First-principles data

With r²SCAN+rVV10, we obtain for a rearranged form of hydroxylated tetragonal SrTiO3(001), SrO-ended, with OH that bridge two Sr and lattice OH, after adsorbing 0.8 HCl per nm² (1.21 nm² cell) (remark: a rebuilt layer, which a real surface needn't reach; from a provisional projection) a mean ICOHP of the intact back bonds to O before the modification (surface Sr bonded to 1 Cl of the added atoms) of -0.76 eV and a mean ICOHP of the intact back bonds to O after the modification (surface Sr bonded to 1 Cl of the added atoms) of -0.71 eV.